DFT results

rVV10 gives ScSeCl (Pmmn, No. 59) (remark: without LO-TO splitting) a highest Γ-point phonon frequency of 306 cm-1.

HSE06 hybrid DFT predicts that Ir2MoTi3 (Cmmm, No. 65) (-0.5% biaxial strain in the (001) plane) (remark: without LO-TO splitting) has a highest Γ-point phonon frequency of 313 cm-1.

r2SCAN meta-GGA gives SnSr4Te5 (R-3m, No. 166) (remark: without LO-TO splitting) a highest Γ-point phonon frequency of 161 cm-1.

HSE06 hybrid DFT predicts that PtSrAs2 (P2/m, No. 10) (remark: without LO-TO splitting) has a highest Γ-point phonon frequency of 235 cm-1.

DFT (PBEsol) predicts that indium(I) tetrafluoroborate (I-42m, No. 121) (remark: without LO-TO splitting) has a highest Γ-point phonon frequency of 1012 cm-1.

GFN1-xTB (tight binding) predicts that HgPb4TeSe4 (I4/m, No. 87) (remark: without LO-TO splitting) has a highest Γ-point phonon frequency of 175 cm-1.

r2SCAN meta-GGA gives Mg6Bi2N (Fm-3m) (remark: without LO-TO splitting) a highest Γ-point phonon frequency of 404 cm-1.

DFT (PBEsol) gives In2CuIrMg4 (P-6m2, No. 187) (remark: without LO-TO splitting) a highest Γ-point phonon frequency of 291 cm-1.